Calculated properties

- rutile titanium(IV) oxide, Ti-site Ni (NiTi), charge -2, spin 1, about D2h symmetry, nucleus: Ti with 6 O at 1.87 to 2.00 Å, 3.54 Å from the atom with the most spin, mean of 4 alike: PBEsol on HSE06 geometries (remark: not checked against measurements) nuclear quadrupole coupling constant C_Q of ⁴⁷Ti -21.0 MHz